Computed values

Formula  Space group  Method  Remark  Mixing energy relative to BaCaBiBr and BaSrBiBr in the R-3m structure [meV per atom]
rhombohedral Ba2SrCaBi2Br2  R3m  AM05+SOC  doubtful: it includes the strain energy of another functional's geometry  5.317